Calculated properties

At the r2SCAN+D3(BJ) level, C₁₀H₂₂Cl₄Se₂Sn (space group C2/c) (at 2 GPa) shows a conduction-band effective mass of 3.16 m₀.